Calculated properties

Crystal  Symmetry  Case  Method  Remark  Result
rhombohedral Hg5S4Te  R3m  -  MACE-MPA-0+D3(BJ) (machine-learned potential)  -  frequency of the lowest Γ-point optical mode (negative values denote imaginary frequencies) 12.00 cm⁻¹
tetragonal GaPd2Pt  P4/mmm  -  r²SCAN  -  frequency of the lowest Γ-point optical mode (negative values denote imaginary frequencies) 98.84 cm⁻¹
BaHfIrAl  F-43m  -  PET-MAD-S 1.6 (machine-learned potential)  -  frequency of the lowest Γ-point optical mode (negative values denote imaginary frequencies) 88.45 cm⁻¹
monoclinic Al2BrClTe2  Cm  -  PET-OMAD-S+D3(BJ) (machine-learned potential)  -  frequency of the lowest Γ-point optical mode (negative values denote imaginary frequencies) 34.35 cm⁻¹
FeB  P-6m2  -  optB88-vdW  -  frequency of the lowest Γ-point optical mode (negative values denote imaginary frequencies) 546.0 cm⁻¹
tetragonal AsCsP2Zn4  P4/mmm  -  MACE-MPA-0 (machine-learned potential)  -  frequency of the lowest Γ-point optical mode (negative values denote imaginary frequencies) 42.54 cm⁻¹
trigonal CdS3Zn2  P31m  -  PBEsol  -  frequency of the lowest Γ-point optical mode (negative values denote imaginary frequencies) 56.71 cm⁻¹; mean κ_lat (T = 300 K) 11.33 W/mK; κ_lat ⊥ c at room temperature 11.24 W/mK; lattice thermal conductivity parallel to c (300 K) 11.51 W/mK; isotopically pure lattice thermal conductivity κ_pure at room temperature, averaged over x, y and z 11.90 W/mK
tetragonal PbTa2O6 (lead metatantalate)  P4/mmm  uniaxially strained by +2.25% along [001], zero transverse strain  r²SCAN  doubtful: two programs disagree under PBEsol  frequency of the lowest Γ-point optical mode (negative values denote imaginary frequencies) -110.3 cm⁻¹